DFT results

## monolayer of GeSe isostructural with SnS, at -2% biaxial strain, relaxed from a polar start
r²SCAN+rVV10 results
remark: not checked against measurements; the polarization's branch is taken from another method
in-plane 2D polarization: 505 pC/m
effective charge per metal atom averaged over the polar displacement: 5.1 e

## monolayer of GeS isostructural with SnS, at +1% biaxial strain, relaxed from a polar start
HSE06 on r²SCAN+rVV10 geometries results
remark: not checked against measurements
in-plane 2D polarization: 539 pC/m
effective charge per metal atom averaged over the polar displacement: 3.9 e